First-principles data

According to DFT (LDA), tetragonal Cu<sub>2</sub>PbS<sub>4</sub>Zn in I-4 has a formation energy per atom of -0.46 eV/atom.
At the DFT-r2SCAN level, trigonal ordered Ge<sub>0.25</sub>Si<sub>0.75</sub>O<sub>2</sub> in P321 (P321 ordering, 50% unlike pairs) shows a formation energy per atom of -2.71 eV/atom.
At the DFT (LDA) level, AlB3Sb4 in C2/m (remark: doubtful: it includes the strain energy of another functional's geometry) shows a formation energy per atom of 0.40 eV/atom.
At the rSCAN level, NbMoAl6 in Cmmm (remark: doubtful: it includes the strain energy of another functional's geometry) shows a formation energy per atom of -0.40 eV/atom.
At the DFT (LDA) level, orthorhombic CoNiRuSi<sub>6</sub> in Imm2 (remark: doubtful: it includes the strain energy of another functional's geometry) shows a formation energy per atom of -0.47 eV/atom.
According to DFT-PBE, HfFeP in Pnma has a formation energy per atom of -1.05 eV/atom.
At the DFT-r2SCAN level, tetragonal Pb<sub>3</sub>PtS<sub>7</sub>Zr in I4mm (remark: doubtful: it includes the strain energy of another functional's geometry) shows a formation energy per atom of -0.64 eV/atom.
At the r2SCAN+D3(BJ)-ATM level, orthorhombic BrHgPSr in Pmm2 shows a formation energy per atom of -1.08 eV/atom.
At the DFT (LDA) level, orthorhombic O<sub>9</sub>TeW<sub>2</sub> in Cmmm (remark: doubtful: it includes the strain energy of another functional's geometry) shows a formation energy per atom of -2.00 eV/atom.
At the DFT (LDA) level, hexagonal ordered Cd<sub>0.5</sub>Zn<sub>0.5</sub>S in P-6m2 shows a formation energy per atom of -0.61 eV/atom.
At the DFT-PBEsol level, Mn3Fe5 in Im-3m shows a formation energy per atom of 0.09 eV/atom.
At the DFT-PBEsol level, tetragonal BaHfO<sub>6</sub>SrZr in P4<sub>2</sub>/mmc shows a formation energy per atom of -3.43 eV/atom.
At the MACE-MPA-0 (machine-learned potential) level, trigonal CoCu in P-3m1 shows a formation energy per atom of 0.06 eV/atom.
At the SevenNet-l3i5 (machine-learned potential) level, monoclinic GeO<sub>8</sub>Pb<sub>2</sub>Si in C2/m shows a formation energy per atom of -1.32 eV/atom.
At the DFT-PBE level, CdHgTe2 in R3m shows a formation energy per atom of -0.31 eV/atom.
According to WC, orthorhombic Ge<sub>2</sub>N<sub>2</sub>O in Cmc2<sub>1</sub> (remark: doubtful: it includes the strain energy of another functional's geometry) has a formation energy per atom of -0.57 eV/atom.
At the TPSS level, cubic Al<sub>2</sub>LaO<sub>6</sub>Sc in Fm-3m (remark: doubtful: it includes the strain energy of another functional's geometry) shows a formation energy per atom of -3.19 eV/atom.
According to DFT-PBE, rhombohedral Ca<sub>3</sub>CdPbPt<sub>3</sub> in R-3m has a formation energy per atom of -0.27 eV/atom.
According to vdW-DF-cx, trigonal PbSSe<sub>2</sub>Sn<sub>2</sub> in P3m1 has a formation energy per atom of -0.62 eV/atom.
At the DFT-PBE level, tetragonal BaGeW in P4/nmm shows a formation energy per atom of -0.13 eV/atom.
According to SCAN, monoclinic LuO<sub>8</sub>ScTa<sub>2</sub> in P2 (remark: doubtful: the cell isn't fully relaxed) has a formation energy per atom of -3.53 eV/atom.
According to DFT-PBEsol, rhombohedral BGe<sub>2</sub>Nb in R3m has a formation energy per atom of 0.11 eV/atom.
At the DFT (LDA) level, δ1-MoN shows a formation energy per atom of -0.96 eV/atom. Measurements on MoN (phase not stated) find a formation enthalpy of -70 kJ/mol.
According to DFT-PBEsol, orthorhombic ordered Rb<sub>0.75</sub>Li<sub>0.25</sub>Ge in Pnma has a formation energy per atom of -0.25 eV/atom.